First-principles data

1. Li4Pt2PbSi [I-42d]: DFT-r2SCAN formation energy -0.63 eV per atom
2. Zn2FeO3 [I-4m2]: r²SCAN+U formation energy -1.58 eV per atom
3. L12 Ti3Al [Pm-3m]: DFT-r2SCAN formation energy -0.27 eV per atom; vs measured: Ti3Al (P63/mmc): formation enthalpy -100.4 kJ/mol, or -0.2602 eV/atom (300 K)
4. Ba3Ag2AuSb3 [Cmcm]: DFT-PBE formation energy -0.85 eV per atom
5. NaTaNi2Sb2 [I-42d]: DFT-r2SCAN formation energy -0.35 eV per atom
6. LiReO4 [R3m]: DFT-PBE formation energy -1.90 eV per atom; vs measured: LiReO4 (phase not stated): formation enthalpy -253.4 kcal/mol (298 K)
7. Cs4Pb2Sn3 [P21]: DFT-r2SCAN formation energy -0.34 eV per atom
8. TiPdIn [P63/mmc]: DFT-PBE formation energy -0.44 eV per atom
9. Sr3CoPdO5 [C2221]: r²SCAN+U formation energy -2.16 eV per atom
10. Eu2IBrF2 [Pmma]: r²SCAN+rVV10 formation energy -3.18 eV per atom
11. Cs2NaFe3O6 [P21]: DFT-r2SCAN formation energy -1.76 eV per atom
12. CsPb [Pm-3m]: DFT-PBE formation energy 0.59 eV per atom
13. Cs2BaSrF6 [Fm-3m]: DFT-PBE formation energy -3.37 eV per atom
14. Na3RhH4 [I4/mmm]: PBE0 formation energy -0.36 eV per atom
15. Na11Pd2Au7 [Cm]: DFT-r2SCAN formation energy -0.29 eV per atom
16. Mg8Zr2As3Se7 [R-3m]: DFT (LDA) formation energy -1.17 eV per atom